Formula & Space group & System & Functional & Result \\
\hline
Ra2SrCaBr8 & C2/m & +3% uniaxial strain along [010] & r2SCAN meta-GGA & lowest optical phonon at the zone centre (negative if imaginary) -49.54 cm⁻¹; mean electronic relative permittivity 3.099; long-wavelength refractive index (mean over directions) 1.760 \\
Mo2Ta2Nb3 & No. 166 & - & DFT (PBEsol) & lowest optical phonon at the zone centre (negative if imaginary) 116.1 cm⁻¹; resistivity from phonons at 300 K (in the basal plane) 12.55 μΩ cm; resistivity from phonons at 300 K (along c) 13.76 μΩ cm; electron-phonon coupling constant λ 0.587; electrons' mean free path at 300 K 5.872 nm \\